| Formula | Case | Method | Distance between Pt and its 3 nearest Ga neighbours [Å] | Distance between Pt and its 3 nearest As neighbours [Å] |
|---|---|---|---|---|
| cubic gallium arsenide | platinum in an interstitial position, neutral charge state | DFT-r2SCAN | 2.48 | 2.52 |